First-principles data

At the DFT (r2SCAN) level, a H interstitial defect (H_i) in M'-type lutetium tantalate shows a binding energy of one added H atom of -2.26 eV, a volume that one added H atom takes up of 21.2 Å³ and a change of the cell's net moment with one H atom added of 1 μB.

At the r²SCAN+rVV10 level, interstitial H in Pb4BiMn5Te10 (C2/m) shows a binding energy of one added H atom of -0.45 eV, a volume that one added H atom takes up of 11.6 Å³ and a change of the cell's net moment with one H atom added of 0.47 μB.

According to r²SCAN+rVV10, a H interstitial defect (H_i) in SnMgCu2Te4 (#121) (remark: may include the filling of a band) has a binding energy of one added H atom of -1.32 eV.

According to DFT (r2SCAN), a H interstitial defect (H_i) in Al4Mg19Sr6 (#216) has a binding energy of one added H atom of 0.85 eV, a volume that one added H atom takes up of -10.4 Å³ and a change of the cell's net moment with one H atom added of -1.02 μB.

At the DFT (r2SCAN) level, interstitial H in Al5Ge (Cmmm) (remark: sensitive to the k-mesh) shows a binding energy of one added H atom of -0.78 eV.

At the r²SCAN+rVV10 level, a H interstitial defect (H_i) in Rh4Sb3Te5 (#146) shows a binding energy of one added H atom of -0.69 eV, a volume that one added H atom takes up of 3.1 Å³ and a change of the cell's net moment with one H atom added of 0.00 μB.

At the DFT (r2SCAN) level, interstitial H in Mo3Al2C (P4132) shows a binding energy of one added H atom of -0.63 eV, a volume that one added H atom takes up of 3.6 Å³ and a change of the cell's net moment with one H atom added of 0.00 μB.

At the DFT (r2SCAN) level, a H interstitial defect (H_i) in BeSiP2 (#115) shows a binding energy of one added H atom of -1.89 eV, a volume that one added H atom takes up of 6.6 Å³ and a change of the cell's net moment with one H atom added of 0.00 μB.

At the r²SCAN+rVV10 level, a H interstitial defect (H_i) in CdNaKTe2 (#36) shows a binding energy of one added H atom of -1.80 eV, a volume that one added H atom takes up of 2.3 Å³ and a change of the cell's net moment with one H atom added of 1 μB.

According to DFT (r2SCAN), interstitial H in c-Zr3N4 (I-43d) (remark: may include the filling of a band) has a binding energy of one added H atom of -1.66 eV.

According to DFT (r2SCAN), interstitial H in Mg4In2N (Cmmm) has a binding energy of one added H atom of -0.53 eV, a volume that one added H atom takes up of 2.7 Å³ and a change of the cell's net moment with one H atom added of 0.00 μB.

According to DFT (r2SCAN), interstitial H in PtAuGaSi (Pmn21) has a binding energy of one added H atom of -0.94 eV, a volume that one added H atom takes up of 9.7 Å³ and a change of the cell's net moment with one H atom added of 0.00 μB.

According to DFT (r2SCAN), a H interstitial defect (H_i) in Sn3InZr2 (#5) has a binding energy of one added H atom of 0.10 eV, a volume that one added H atom takes up of 2.8 Å³ and a change of the cell's net moment with one H atom added of 0.00 μB.

At the r²SCAN+rVV10 level, a H interstitial defect (H_i) in SnGa2BeP4 (#82) shows a binding energy of one added H atom of -1.71 eV, a volume that one added H atom takes up of 5.5 Å³ and a change of the cell's net moment with one H atom added of 1 μB.

At the DFT (r2SCAN) level, a H interstitial defect (H_i) in Pd25Ge9 (#147) shows a binding energy of one added H atom of -0.31 eV, a volume that one added H atom takes up of 3.2 Å³ and a change of the cell's net moment with one H atom added of 0.00 μB.

According to DFT (r2SCAN), a H interstitial defect (H_i) in TaZrC2 (#141) (remark: in a cell of 16 atoms) has a binding energy of one added H atom of -1.49 eV and a volume that one added H atom takes up of 3.2 Å³.

At the DFT (r2SCAN) level, interstitial H in TaMo5N9 (Cm) (remark: in a cell of 30 atoms) shows a binding energy of one added H atom of 1.09 eV and a volume that one added H atom takes up of 0.8 Å³.

At the DFT (r2SCAN) level, a H interstitial defect (H_i) in Fe7N2 (#20) shows a binding energy of one added H atom of -0.19 eV, a volume that one added H atom takes up of 1.6 Å³, a change of the cell's net moment with one H atom added of 0.06 μB and a net moment lost on adding one H atom of -0.06 μB.

At the r²SCAN+rVV10 level, a H interstitial defect (H_i) in In4Sb3P (#25) (remark: in a cell of 16 atoms) shows a binding energy of one added H atom of -1.14 eV and a volume that one added H atom takes up of 20.7 Å³.

According to DFT (r2SCAN), a H interstitial defect (H_i) in Fe12CN2 (#15) has a binding energy of one added H atom of -0.24 eV, a volume that one added H atom takes up of 0.9 Å³, a change of the cell's net moment with one H atom added of -0.39 μB and a net moment lost on adding one H atom of 0.39 μB.

At the DFT (r2SCAN) level, a H interstitial defect (H_i) in Rh2YP2 (#139) shows a binding energy of one added H atom of -1.30 eV, a volume that one added H atom takes up of 4.3 Å³ and a change of the cell's net moment with one H atom added of 0.00 μB.

According to DFT (r2SCAN), interstitial H in La3Ni6Zn5 (Immm) has a binding energy of one added H atom of 0.18 eV, a volume that one added H atom takes up of 4.9 Å³ and a change of the cell's net moment with one H atom added of 0.00 μB.

According to DFT (r2SCAN), a H interstitial defect (H_i) in Ta2ZrC3 (#71) has a binding energy of one added H atom of -1.66 eV, a volume that one added H atom takes up of 3.3 Å³ and a change of the cell's net moment with one H atom added of 0.00 μB.

According to revTPSS, interstitial H in ZrGa3 (Pm-3m) (remark: in a cell of 8 atoms) has a binding energy of one added H atom of -0.98 eV and a volume that one added H atom takes up of 3.9 Å³.

At the DFT (r2SCAN) level, a H interstitial defect (H_i) in Al7Pd16Zr6 (#225) shows a binding energy of one added H atom of 0.75 eV, a volume that one added H atom takes up of -0.4 Å³ and a change of the cell's net moment with one H atom added of 0.00 μB.

According to MS2, interstitial H in LuIn3 (Pm-3m) (remark: in a cell of 8 atoms) has a binding energy of one added H atom of -0.64 eV and a volume that one added H atom takes up of 5.7 Å³.

According to r²SCAN+U, a H interstitial defect (H_i) in CrAlSm2O6 (#14) (remark: 4f moments left out) has a binding energy of one added H atom of -2.77 eV, a volume that one added H atom takes up of 10.6 Å³ and a change of the cell's net moment with one H atom added of 1 μB.

According to DFT (r2SCAN), interstitial H in L12 TaCo3 (Pm-3m) has a binding energy of one added H atom of 0.27 eV and a change of the cell's net moment with one H atom added of -0.94 μB.

According to DFT (r2SCAN), a H interstitial defect (H_i) in In2Zn9MgTe12 (#160) (remark: may include the filling of a band) has a binding energy of one added H atom of -0.28 eV.

At the DFT (r2SCAN) level, a H interstitial defect (H_i) in AlInMgSiO6 (#146) (remark: may include the filling of a band) shows a binding energy of one added H atom of -2.87 eV.

According to r²SCAN+rVV10, a H interstitial defect (H_i) in Bi3Ba (#221) (remark: in a cell of 8 atoms) has a binding energy of one added H atom of -0.68 eV and a volume that one added H atom takes up of 6.0 Å³.

According to DFT (r2SCAN), a H interstitial defect (H_i) in ReNb2 (#164) (remark: in a cell of 9 atoms) has a binding energy of one added H atom of -0.23 eV and a volume that one added H atom takes up of 3.1 Å³.